First-principles data

* antifluorite Li2Se (Fm-3m): GGA-PBEsol CBM effective mass 0.37 m_0
* cristobalite-like BPO4, at 3 GPa: mBJ CBM effective mass 0.66 m_0
* NaCl-type BaSe, at 6 GPa: optB88-vdW CBM effective mass 0.34 m_0
* zinc-blende CdTe: GGA-PBE CBM effective mass 0.05 m_0 [lab value: electron mass 0.0963 m_e (zincblende, band edge)]
* ordered Ga0.25Al0.75Sb (P3m1): mBJ CBM effective mass 0.12 m_0
* lucabindiite (KAs4O6Cl): MS2 CBM effective mass 0.38 m_0
* zinc-blende BP (F-43m), at 5 GPa: r²SCAN CBM effective mass 0.30 m_0 [lab value: BP (zincblende, F-43m) at ambient pressure: electron mass 0.67 m_e (300 K)]
* zinc-blende GaP: MS2 CBM effective mass 0.33 m_0 [lab value: electron mass 0.35 m_e (zincblende)]
* CaGeN2 (R-3m): GGA-PBEsol CBM effective mass 0.29 m_0
* Li2PdO2 (Immm), uniaxial strain ε = -0.75% along [010]: LAK CBM effective mass 0.95 m_0
* ZnTe (F-43m): GGA-PBEsol CBM effective mass 0.09 m_0 [lab value: electron mass 0.122 m_e (cubic)]
* zinc-blende ZnS (F-43m): PW91 CBM effective mass 0.17 m_0 [lab value: electron mass 0.34 m_e (cubic)]